Computed values

crystal & space group & theory & result \\
\hline
Nb5N6 & P63/mcm & r2SCAN & degree of elongation of the equilibrium particle shape 1; flatness of the equilibrium crystal habit 1.06; Wulff-averaged surface energy 2.06 J/m^2; 5 nm particle formation energy -1.104 eV/atom; sphericity of the equilibrium crystal shape 0.95 \\
Cu₂HgSnTe₃Se & Cm & r2SCAN+rVV10 & degree of elongation of the equilibrium particle shape 1.02; flatness of the equilibrium crystal habit 1.08; Wulff-averaged surface energy 0.46 J/m^2; 5 nm particle formation energy -0.094 eV/atom; sphericity of the equilibrium crystal shape 0.96 \\
La₄ThN₄ & R3̄m & r2SCAN & degree of elongation of the equilibrium particle shape 1; flatness of the equilibrium crystal habit 1.55; dominant facet family's share of the equilibrium crystal shape (ECS) area 36 %; Wulff-averaged surface energy 0.75 J/m^2; 5 nm particle formation energy -1.312 eV/atom; sphericity of the equilibrium crystal shape 0.86 \\
Sr₂Fe₂O₅ & Pbam & r2SCAN+rVV10 & degree of elongation of the equilibrium particle shape 1.12; flatness of the equilibrium crystal habit 1.06; Wulff-averaged surface energy 1.249 J/m^2; 5 nm particle formation energy -2.316 eV/atom; sphericity of the equilibrium crystal shape 0.93 \\
Ba₉In₃O₂ & P3̄m1 & r2SCAN+rVV10 & degree of elongation of the equilibrium particle shape 1.12; flatness of the equilibrium crystal habit 1; dominant facet family's share of the equilibrium crystal shape (ECS) area 34 %; Wulff-averaged surface energy 0.51 J/m^2; 5 nm particle formation energy -0.954 eV/atom; sphericity of the equilibrium crystal shape 0.96 \\
Mg₂ZnO₃ & P3̄m1 & r2SCAN+U & degree of elongation of the equilibrium particle shape 1; flatness of the equilibrium crystal habit 1; dominant facet family's share of the equilibrium crystal shape (ECS) area 100 %; Wulff-averaged surface energy 1.00 J/m^2; 5 nm particle formation energy -2.480 eV/atom; sphericity of the equilibrium crystal shape 0.806 \\
Th2CH2 & P-3m1 & r2SCAN & degree of elongation of the equilibrium particle shape 1; flatness of the equilibrium crystal habit 1.57; dominant facet family's share of the equilibrium crystal shape (ECS) area 60 %; Wulff-averaged surface energy 1.09 J/m^2; 5 nm particle formation energy -0.482 eV/atom; sphericity of the equilibrium crystal shape 0.85 \\
Ti₇TaC₈ & Fm3̄m & r2SCAN & degree of elongation of the equilibrium particle shape 1; flatness of the equilibrium crystal habit 1; Wulff-averaged surface energy 1.755 J/m^2; 5 nm particle formation energy -0.812 eV/atom \\